DFT results

compound, symmetry, system, theory, result
orthorhombic ScBiO4, "Cmmm, No. 65", -, DFT-HSE06, lattice constant a 6.709 Å; lattice constant b 6.979 Å; lattice constant c 3.264 Å; density 6.910 g/cm³; mean distance to the nearest neighbour 2.076 Å; mean distance from Bi to its 6 nearest neighbours 2.093 Å
hexagonal Mn5Ni, "P-62m, No. 189", -, DFT-PBEsol, lattice constant a 4.264 Å; lattice constant c 3.911 Å; density 8.989 g/cm³; mean distance to the nearest neighbour 2.417 Å; shortest distance between two atoms 2.416 Å
double perovskite MgLa2GeO6, -, "Cu_Mg center, 1/4 substitution", DFT-r2SCAN, lattice constant a 5.530 Å; lattice constant c 13.32 Å; mean distance from the doped site to its 6 nearest neighbours 2.063 Å; change in volume per atom 0.245 %
orthorhombic SrPd2SnAs, "Cmme, No. 67", "Pb_As center, 1/6 substitution", DFT-r2SCAN, lattice constant a 6.622 Å; lattice constant b 6.667 Å; lattice constant c 10.11 Å; mean distance from the doped site to its 4 nearest neighbours 2.765 Å; change in volume per atom 1.801 %
trigonal K2Pb2Ge2O7, "P-3, No. 147", -, DFT-HSE06, lattice constant a 5.801 Å; lattice constant c 8.042 Å; density 5.313 g/cm³; mean distance to the nearest neighbour 1.982 Å; shortest distance between two atoms 1.745 Å
monoclinic Cu2CdGeSe3Te, "Cm, No. 8", "S_Te center, 1/4 substitution", DFT-r2SCAN, lattice constant a 8.263 Å; lattice constant b 8.242 Å; lattice constant c 6.936 Å; mean distance from the doped site to its 4 nearest neighbours 2.369 Å; change in volume per atom -2.325 %
rhombohedral Zr2MoFe3, "R-3m, No. 166", "Nb_Zr center, 1/12 substitution", DFT-r2SCAN, lattice constant a 5.079 Å; lattice constant c 12.56 Å; mean distance from the doped site to its 16 nearest neighbours 3.003 Å; change in volume per atom -0.624 %
rhombohedral Ti3InN, "R-3m, No. 166", -, DFT-PBEsol, lattice constant a 5.884 Å; lattice constant c 7.148 Å